Q: What does r²SCAN give for ε-Fe5Al8 (T/K = 600) (remark: metallic, and in good metals electrons carry most of the heat; the lattice part leaves out scattering by electrons, so may be too high)?
A: The lattice thermal conductivity is 1.5 W/(m K), the isotopically pure lattice thermal conductivity is 1.5 W/(m K), the lattice thermal conductivity in 100 nm grains is 1.4 W/(m K), the lattice thermal diffusivity is 0.48 mm²/s, the isochoric heat capacity is 3.04 MJ/(m³ K) and the heat capacity weighted anharmonic linewidth percent of frequency is 6.6.

Q: What does r²SCAN give for tetragonal ordered BeTe0.5Se0.5 [I-42d] (T/K = 300)?
A: The lattice thermal conductivity (a) is 42 W/(m K), the lattice thermal conductivity (b) is 42 W/(m K) and the lattice thermal conductivity (c) is 43 W/(m K).

Task: estimate the r2SCAN+rVV10 result for monoclinic BiSnBS4 [P21] (T/K = 300).
Answer: lattice thermal conductivity 0.81 W/(m K), isotopically pure lattice thermal conductivity 0.82 W/(m K), lattice thermal conductivity in 100 nm grains 0.67 W/(m K), lattice thermal diffusivity 0.53 mm²/s, isochoric heat capacity 1.52 MJ/(m³ K) and heat capacity weighted anharmonic linewidth percent of frequency 4.0

Task: estimate the r²SCAN result for hexagonal Ce3BeCrS7 [P63] (T/K = 600).
Answer: lattice thermal conductivity (a) 1.0 W/(m K), lattice thermal conductivity (b) 1.0 W/(m K) and lattice thermal conductivity (c) 1.9 W/(m K)

Q: What does r2SCAN+rVV10 give for orthorhombic BaCaMgAsP [Cmc21] (T/K = 600)?
A: The lattice thermal conductivity is 1.4 W/(m K), the isotopically pure lattice thermal conductivity is 1.4 W/(m K), the lattice thermal conductivity in 100 nm grains is 1.1 W/(m K), the lattice thermal diffusivity is 0.93 mm²/s, the isochoric heat capacity is 1.50 MJ/(m³ K) and the heat capacity weighted anharmonic linewidth percent of frequency is 3.4.

Q: What does r2SCAN+rVV10 give for monoclinic Ca5GeBr12 [C2/m] (T/K = 300)?
A: The lattice thermal conductivity is 1.6 W/(m K), the isotopically pure lattice thermal conductivity is 1.7 W/(m K), the lattice thermal conductivity in 100 nm grains is 1.3 W/(m K), the lattice thermal diffusivity is 1.3 mm²/s, the isochoric heat capacity is 1.26 MJ/(m³ K) and the heat capacity weighted anharmonic linewidth percent of frequency is 3.1.

Q: What does r2SCAN+U give for cubic Ba2MnTeO6 [Fm-3m] (T/K = 300)?
A: The lattice thermal conductivity is 5.9 W/(m K), the isotopically pure lattice thermal conductivity is 6.0 W/(m K), the lattice thermal conductivity in 100 nm grains is 4.3 W/(m K), the lattice thermal diffusivity is 2.4 mm²/s, the isochoric heat capacity is 2.44 MJ/(m³ K) and the heat capacity weighted anharmonic linewidth percent of frequency is 1.5.

Task: estimate the r²SCAN result for tetragonal ZnGa2Se4 [P-42m] (T/K = 300).
Answer: lattice thermal conductivity (a) 11 W/(m K), lattice thermal conductivity (b) 11 W/(m K) and lattice thermal conductivity (c) 8.2 W/(m K)

Task: estimate the r²SCAN result for NaAl(PO4)F [C2/c] (at 600 K).
Answer: lattice thermal conductivity 3.3 W/(m K), isotopically pure lattice thermal conductivity 3.3 W/(m K), lattice thermal conductivity in 100 nm grains 3.0 W/(m K), lattice thermal diffusivity 0.95 mm²/s, isochoric heat capacity 3.53 MJ/(m³ K) and heat capacity weighted anharmonic linewidth percent of frequency 5.5

Task: estimate the r²SCAN result for tetragonal CuBe2GaSe4 [I-42m] (T/K = 300).
Answer: lattice thermal conductivity 17 W/(m K), isotopically pure lattice thermal conductivity 18 W/(m K), lattice thermal conductivity in 100 nm grains 7.0 W/(m K), lattice thermal diffusivity 9.0 mm²/s, isochoric heat capacity 1.88 MJ/(m³ K) and heat capacity weighted anharmonic linewidth percent of frequency 0.87

Task: estimate the r²SCAN result for FeSi [Pm-3m] (at 600 K) (remark: metallic, and in good metals electrons carry most of the heat; by r2SCAN, their part is 59 W/(m K) at 300 K; the lattice part leaves out scattering by electrons, so may be too high).
Answer: lattice thermal conductivity 19 W/(m K), isotopically pure lattice thermal conductivity 20 W/(m K), lattice thermal conductivity in 100 nm grains 16 W/(m K), lattice thermal diffusivity 5.0 mm²/s, isochoric heat capacity 3.89 MJ/(m³ K) and heat capacity weighted anharmonic linewidth percent of frequency 1.3

Task: estimate the r²SCAN result for hexagonal SrRu2O6 [P63/mcm] (T/K = 300).
Answer: lattice thermal conductivity 7.5 W/(m K), isotopically pure lattice thermal conductivity 7.6 W/(m K), lattice thermal conductivity in 100 nm grains 5.2 W/(m K), lattice thermal diffusivity 3.3 mm²/s, isochoric heat capacity 2.29 MJ/(m³ K) and heat capacity weighted anharmonic linewidth percent of frequency 1.3